{"compound": "B27 titanium monosilicide", "system": "-0.5% biaxial strain parallel to (001)", "method": "HSE06 hybrid DFT", "calculated Eg [eV]": 0.00, "expt.": "unstrained TiSi (Pnma): band gap = 0 eV (metallic, no gap)"}
{"compound": "AgGe₂Li₃O₆", "space_group": "P2₁, #4", "method": "SevenNet-0 (machine-learned potential)", "ΔHf [eV/atom]": -1.66}